{"compound": "In-Ga-Zn oxide (amorphous, 4:1:1 metal atomic ratio)", "system": "O atom (bonded to 2 In and 1 Ga; 2.74 Å from the defect) at an O vacancy holding one H (charge -1; as H on metal; the missing O was bonded to 2 In, 1 Ga and 1 Zn; nearest metals Zn at 2.0 Å, In at 2.2 Å, In at 2.3 Å, Ga at 2.5 Å and Ga at 3.3 Å)", "method": "LAK on r2SCAN geometries", "remark": "such values missed their lab check; a learned potential made the glass; it may ionize in a larger cell; metals trap two of the electrons, and in HSE06 such forms are almost never as stable as charge +1", "C_Q(¹⁷O) [MHz]": 4.43}
{"compound": "amorphous InZnO_x (In/Zn = 5/1)", "system": "O atom (bonded to 2 In and 2 Zn; 2.86 Å from the defect) at an O vacancy (charge +2; the missing O was bonded to 3 In; nearest metals In at 2.2 Å, In at 2.4 Å, In at 2.7 Å, Zn at 2.9 Å and In at 3.4 Å)", "method": "DFT-r2SCAN", "remark": "such values missed their lab check; a learned potential made the glass", "C_Q(¹⁷O) [MHz]": -4.22, "asymmetry ηQ of the quadrupole coupling tensor": 0.10}
{"compound": "amorphous In₂O₃ (a-In₂O₃)", "system": "O atom (bonded to 4 In; 3.55 Å from the defect) at an O vacancy (charge 0; the missing O was bonded to 4 In; nearest metals In at 2.0 Å, In at 2.1 Å, In at 2.3 Å, In at 2.8 Å and In at 3.4 Å)", "method": "DFT-r2SCAN", "remark": "such values missed their lab check; a learned potential made the glass; the structure isn't a minimum in HSE06; it may ionize in a larger cell", "C_Q(¹⁷O) [MHz]": 0.92, "asymmetry ηQ of the quadrupole coupling tensor": 0.61}
{"compound": "In-Ga-Zn oxide (amorphous, 10:1:1 metal atomic ratio)", "system": "O atom (bonded to 4 In; 3.43 Å from the defect) at interstitial H (charge +1; as a hydroxyl; nearest metals Zn at 2.5 Å, In at 2.8 Å, In at 2.9 Å, In at 2.9 Å and In at 3.0 Å)", "method": "DFT-r2SCAN", "remark": "such values missed their lab check; a learned potential made the glass", "C_Q(¹⁷O) [MHz]": -3.14, "asymmetry ηQ of the quadrupole coupling tensor": 0.27}